First-principles data

1. AlIn$_{2}$Ga$_{3}$N$_{6}$ (Cm), +0.5% axial strain in the [100] direction: HSE06@PBE calculated bandgap 2.04 eV
2. Hf$_{3}$Ta$_{2}$ (P3m1): RPBE calculated bandgap 0.00 eV